Simulation summary

Q: What does DFT-HSE06 give for Ba4Sr3MgGe4 (Pm) ((001)-plane biaxial strain: +0.75%)?
A: The atomic volume is 35.0 Å^3/atom.

Task: estimate the HISS result for CsFeI3 (P63/mmc) (ferromagnetically ordered).
Answer: net magnetization 0.80 μB/atom

Q: What does DFT-PBEsol give for Rb3ErV2O8 (P-3m1) (+2.4% biaxial strain in the (11-20) plane, other dimensions held) (remark: not the ground state)?
A: The mean nearest-neighbour distance is 2.009 Å, the shortest Er–X distance (X in the first shell) is 2.238 Å and the longest Er–neighbour distance in the first coordination sphere is 2.273 Å.

Task: estimate the MACE-MPA-0 (machine-learned potential) result for ZrMo2SiC4 (P3m1).
Answer: atomic volume 12.9 Å^3/atom